DFT results

amorphous InGaZnO4, O atom (bonded to 1 In and 3 Ga; 2.63 Å from the defect) at an O vacancy holding two H (charge +2; as one H on metal and a hydroxyl; the missing O was bonded to 2 In, 1 Ga and 1 Zn; nearest metals In at 2.0 Å, Zn at 2.1 Å, Ga at 2.3 Å, In at 2.8 Å and Zn at 3.2 Å) by HSE06 on r2SCAN geometries (remark: such values missed their lab check; a learned potential made the glass) => ¹⁷O C_Q -2.96 MHz